DFT results

Interstitial Cl diffusion in ordered zinc-blende InGaAs<sub>2</sub> (+1 charge state) was studied in r2SCAN, where its migration barrier (within the (0 0 1) plane) equals 1.19 eV and its upper bound on the migration barrier (in all three dimensions) equals 1.46 eV.

Within r2SCAN, interstitial Ta diffusion in AlAs (aluminum arsenide) (+2 charge state, unpaired electrons: 3) (remark: If the spin changes on the way, to 1 unpaired electrons, the barrier in r2SCAN could be as low as 2.27 eV; If the spin changes on the way, to 1 unpaired electrons, the barrier in HSE06 could be as low as 2.34 eV) is found to have a migration barrier (in all three dimensions) of 2.45 eV.